First-principles data

compound  system  theory  Ge-F distance at the transition state (a bond that the reaction forms) [Å]  Ge-H distance at the transition state (a bond that the reaction forms) [Å]  fluorine–hydrogen separation in the transition state for the bond that breaks [angstrom]  TS bond distance of the Ge–Ge bond cleaved in the reaction [angstrom]  lower limit of the transition-state imaginary vibrational frequency [cm-1]
Ge(111), with one F on each top Ge atom  etch step (*Ge)3GeF + HF(g) → (*Ge)2GeF2 + *GeH (HF breaking the Ge-Ge back bond), 1.25 nm² cell  r2SCAN+rVV10  1.88  1.77  1.20  3.08  768